Q: What does LDA give for HfTiCN (P3m1) (remark: doubtful: it includes the strain energy of another functional's geometry)?
A: The formation energy is -1.36 eV per atom.

Q: What does PBEsol give for CaLa2TiO6 (P21/c)?
A: The formation energy is -3.41 eV per atom.

Q: What does PBEsol give for ZrSi5C3Ge3 (#156)?
A: The formation energy is 0.04 eV per atom.

Task: estimate the SevenNet-l3i5 (machine-learned potential) result for NbTiN2 (#174).
Answer: formation energy -1.25 eV per atom

Q: What does LAK give for InAlO3 (#161)?
A: The formation energy is -2.60 eV per atom.

Q: What does PBE give for LiFeMnO4 (#74)?
A: The formation energy is -1.66 eV per atom.

Task: estimate the PBEsol result for NbTa5C6 (P-3m1).
Answer: formation energy -0.68 eV per atom

Task: estimate the PET-MAD-S 1.6 (machine-learned potential) result for inverse perovskite LiSrH3 (#221).
Answer: formation energy -0.59 eV per atom

Task: estimate the PBE result for LaScAl2O6 (#164).
Answer: formation energy -3.11 eV per atom

Task: estimate the LDA result for HfTaNb4N6 (#156) (remark: doubtful: it includes the strain energy of another functional's geometry).
Answer: formation energy -1.58 eV per atom

Q: What does r2SCAN give for InGa2AlAs4 (#8) (remark: doubtful: it includes the strain energy of another functional's geometry)?
A: The formation energy is -0.45 eV per atom.

Task: estimate the LDA result for WReS2Te2 (#187) (remark: doubtful: it includes the strain energy of another functional's geometry).
Answer: formation energy -0.19 eV per atom

Task: estimate the PBEsol result for Nb3W3Co6Ni (#8).
Answer: formation energy -0.17 eV per atom

Task: estimate the optB88-vdW result for PtPdTeSe3 (#7) (remark: doubtful: it relaxed to a cell whose proportions differ from the given one's by over 8%).
Answer: formation energy -0.21 eV per atom

Task: estimate the PBE result for Nd2NiO4 (#139).
Answer: formation energy -2.59 eV per atom

Task: estimate the SevenNet-l3i5 (machine-learned potential) result for GaIn2AlO6 (#146).
Answer: formation energy -1.96 eV per atom